First-principles data

Calculations on the gas-phase dissociation Ir(MeCp)(CO) → Ir(MeCp) + CO with B2GP-PLYP-D3(BJ)//ωB97X-D3(BJ) (remark: not checked against measurements; a ground state's spin is unsure) yield a bond strength (BDE, 0 K) of 3.15 eV.